Computed values

## free-standing (001) slab of polar orthorhombic (Pca21) ZrO₂ with 6 cation layers, P ∥ c, 1×2 supercell of area 53 Å², 2 OH⁻/H⁺ adsorbate pairs on the +/− polar faces, 1 Ba on Zr sites plus 1 V_O, dopants in the first cation layer at the + face
r²SCAN+rVV10 results
remark: this method missed its lab check; includes a lasting rearrangement of the host
E_seg of Ba referenced to the middle of the film, negative = favorable: -2.207 eV per Ba

## M-phase (P21/c) HfO₂ (001) film with 6 layers of metal ions and vacuum on both sides, 2×1 surface cell, unpassivated surfaces, 1 Ba_Hf and 1 V_O per 53 Å² supercell, dopants in the first (outermost) cation layer
r²SCAN on r²SCAN+rVV10 geometries results
remark: the same calculation in r2SCAN+rVV10 missed its lab check; includes a lasting rearrangement of the host
E_seg of Ba referenced to the middle of the film, negative = favorable: -4.048 eV per Ba